Computed values

We ran DFT-PBEsol on InIrRhTi (F4̄3m, No. 216) and found that its E_f is -0.58 eV per atom.